Ca₂Ra₂Sb₂O (I4/mmm, #139) was studied in r²SCAN+rVV10, where its field gradient Vzz (Ra) equals 2.42 ×10²¹ V/m², its field gradient's asymmetry (Ra) equals 0.00, its field gradient Vzz (Ca) equals -3.15 ×10²¹ V/m², its field gradient's asymmetry (Ca) equals 0.11, its quadrupole coupling size (Ca) equals 3.11 MHz and its highest NQR line (Ca) equals 0.666 MHz.
InCeSr₂S₅ (Cmc2₁, #36) was studied in r²SCAN+rVV10, where its electron density of states mass equals 0.40 m_e, its effective density of conduction states at 300 K equals 6.2e+18 per cm³, its distance to the next conduction band of its spin equals 0.21 eV, its distance to the conduction bottom of the other spin equals 0.02 eV, its hole density of states mass equals 16 m_e and its effective density of valence states at 300 K equals 1.6e+21 per cm³.